Computed values

Au10CoNi in I4/mmm; DFT (r2SCAN) (remark: not the ground state); atomic volume 16.5 A^3/atom
cadmium arsenide CdAs2 in I4_122, +0.8% uniaxial strain along [001]; DFT (r2SCAN) (remark: without LO-TO splitting); maximum zone-center phonon frequency (no LO-TO splitting) 255 cm-1
Cu2NiSiS4 in I-42m; DFT (r2SCAN) (remark: not the ground state); atomic volume 17.3 A^3/atom
Pb2GeSSe5 in P3m1; rVV10 (remark: without LO-TO splitting); maximum zone-center phonon frequency (no LO-TO splitting) 179 cm-1